Computed values

Calculations on TaSbO₅ (Amm2) with PBE yield a total-energy difference E − E(ordered Cmcm) of 33.15 meV atom⁻¹.